At the r2SCAN+rVV10 level, rock-salt-structured MgO with Mg-site Be substitution (2 in 16 f.u.) (one quasi-random cell, (001) film clamped to the lattice of NbN, space group P1, pseudocubic axes a ≤ b) (remark: this method missed its lab check; r2SCAN+rVV10 missed a lab check of how strain shifts anatase's soft mode) shows a soft-mode share of the ionic permittivity along a of 0.10.

According to r2SCAN+rVV10, perovskite-phase CaTiO3 with 2 aluminum substituted for titanium and 1 oxygen vacancy for every 8 formula units (minimum-energy configuration among those sampled, fully optimized, P1 symmetry, a ≤ b ≤ c in pseudocubic notation) (remark: this method missed its lab check; the cell is polar, so this may be a frozen ferroelectric's response) has a soft-mode share of the ionic permittivity along a of 0.12.

According to r2SCAN+rVV10, perovskite-type SrHfO3 (biaxially strained (001) film, ε = 0%, Pnma structure, pseudocubic axes a_pc ≤ b_pc) (remark: this method missed its lab check; r2SCAN+rVV10 missed a lab check of how strain shifts anatase's soft mode) has a soft-mode share of the ionic permittivity along a of 0.15 and a soft-mode share of the ionic permittivity along c of 0.15.

At the DFT-LDA level, perovskite-phase SrTiO3 with 1 zinc and 2 tantalum co-substituted for titanium in every 8 formula units (minimum-energy configuration among those sampled, fully optimized, P1 symmetry, a ≤ b ≤ c in pseudocubic notation) (remark: the same calculation in r2SCAN+rVV10 missed its lab check; the cell is polar, so this may be a frozen ferroelectric's response; its symmetry isn't settled; omits the quantum motion that keeps real SrTiO3 non-polar) shows a soft-mode share of the ionic permittivity along a of 0.22 and a soft-mode share of the ionic permittivity along b of 0.42.

According to r2SCAN+rVV10, rock-salt MgO with 4 Be for Mg in 16 formula units (one quasi-random cell, (001) film at -1% biaxial strain, space group P1, pseudocubic axes a ≤ b) (remark: this method missed its lab check; r2SCAN+rVV10 missed a lab check of how strain shifts anatase's soft mode) has a soft-mode share of the ionic permittivity along a of 0.10 and a soft-mode share of the ionic permittivity along b of 0.11.